Computed values

crystal; symmetry; theory; result
Ba8PdPtAg2 intermetallic; P2/m, No. 10; DFT (r2SCAN); "⟨q_Bader⟩(Ba) 0.89 e; ⟨q_Bader⟩(Pd) -1.84 e; ⟨q_Bader⟩(Pt) -2.01 e; ⟨q_Bader⟩(Ag) -1.65 e"
chromium protactinium oxide CrPaO5; C2, No. 5; DFT (r2SCAN); "⟨q_Bader⟩(Cr) 2.23 e; ⟨q_Bader⟩(Pa) 3.04 e; ⟨q_Bader⟩(O) -1.05 e"
NbFr2AtBr5; I4mm, No. 107; r²SCAN+rVV10; "hull distance 11 meV/atom; D_calc 5.66 g/cm^3; DFT+SOC formation energy -1.426 eV/atom"
NiCa2AtO6; P2_1/c, No. 14; r²SCAN+U; "⟨q_Bader⟩(Ca) 1.61 e; ⟨q_Bader⟩(Ni) 1.38 e; ⟨q_Bader⟩(At) 2.90 e; ⟨q_Bader⟩(O) -1.25 e"
lithium copper cadmium fluoride Li2CuCdF6; C2/c, No. 15; r²SCAN+U; magnetic moment at the Cu site 0.81 Bohr magnetons
Ti3Ta2Al3 intermetallic; Immm, No. 71; DFT (r2SCAN); bulk modulus B_0 138 GPa
rock salt CaTe; Fm-3m, No. 225; r²SCAN+rVV10; average electron effective mass 0.36 m_e
Y2Cu3AgGa4 intermetallic; P-4m2, No. 115; DFT (r2SCAN); "⟨q_Bader⟩(Y) 1.73 e; ⟨q_Bader⟩(Cu) -0.61 e; ⟨q_Bader⟩(Ag) -0.63 e; ⟨q_Bader⟩(Ga) -0.24 e"